DFT results

* reaction Pt(CH$_{3}$)$_{2}$(CO)$_{2}$* → Pt(CH$_{3}$)$_{2}$(CO)* + CO* on Si-terminated PtSi(011) (axes b < a < c): RPBE//rev-vdW-DF2 (remark: it probably has a faster way to split) reaction barrier measured from the adsorbed reactant 0.62 eV, transition-state energy relative to the gas-phase reactant 0.42 eV
* a-In–Ga–Zn–O with cation ratio In:Ga:Zn = 4:2:3, O atom (bonded to 3 In and 1 Zn; 3.47 Å from the defect) at interstitial H (charge -1; as a hydroxyl; nearest metals In at 2.6 Å, In at 2.8 Å, Zn at 2.8 Å, In at 2.9 Å and Zn at 3.0 Å): r²SCAN (remark: not checked against measurements; a learned potential made the glass; it may ionize in a larger cell; metals trap two of the electrons, and in HSE06 such forms are almost never as stable as charge +1; without the cell's charged background, about 0.2 eV higher per unit of positive charge; with the core hole its sign may differ) O 1s binding energy shift in the initial-state approximation, relative to the O mean in the pristine film -0.51 eV, change in the atom's initial-state O 1s binding energy on introducing the defect -0.26 eV
* the reaction SiBr2Cl2* → SiBr2Cl* + Cl* on Si-terminated hexagonal MoSi2(10-11): RPBE//rev-vdW-DF2 (remark: not checked against measurements; the surface itself rearranges) surface reaction energy ΔE, each adsorbate in its own cell -0.16 eV
* polar o-phase (Pca21) HfO$_{2}$ (001) film with 12 layers of metal ions and vacuum on both sides, polar axis along c, 1×2 supercell, 1 O²⁻ transferred from the negative to the positive surface per 52 Å²: r²SCAN+rVV10 (remark: not checked against measurements) ECN of cation layer 1 from the P+ surface 4.8, ECN of cation layer 2 from the P+ surface 6.6, ECN of cation layer 3 from the P+ surface 6.9, ECN of cation layer 4 from the P+ surface 6.8, ECN of cation layer 5 from the P+ surface 6.8, ECN of cation layer 6 from the P+ surface 6.8